Calculated properties

| Formula | Symmetry | System | Method | Density of states within about 0.4 eV of the Fermi level [states/eV per atom] |
|---|---|---|---|---|
| Y$_8$P$_3$Te$_4$Se | R$\bar{3}$m | La$_{\mathrm{Y}}$ defect (next to 3 P and 3 Te), 1 of 16 replaced | DFT-PBEsol | 0.368 |
| Al$_2$InPd$_8$ | P$\bar{1}$ | - | DFT-r2SCAN | 0.371 |